Li₂BaSi₄ (space group Ima2, No. 46) by HSE03 => theoretical bandgap energy 1.19 eV
Ba₂HfMnO₆ (space group P4/mmm, No. 123) by DFT (PBE) (remark: not the ground state) => magnetization M 0.30 μ_B/atom